First-principles data

DFT-LDA run on CdSb₄(0 1 0) surface in P2₁/c, #14, thickness t = 12.1 Å (remark: doubtful: it includes the strain energy of another functional's geometry) finished: surface energy = 0.52 J/m2
r2SCAN meta-GGA run on ordered InGa₀.₅Al₀.₅Se₁.₅S₁.₅ in P1, #1 finished: calculated band gap = 0.75 eV
DFT (PBE) run on Mg4SnSiO8 in P2/m finished: lattice constant a = 5.124 Å, lattice constant b = 2.973 Å, lattice constant c = 9.482 Å
DFT (PBE) run on RhPd in P4/mmm, #123 finished: density of states within about 0.2 eV of the Fermi level = 1.759 states/eV per atom, mean Fermi velocity = 3.552 10⁵ m/s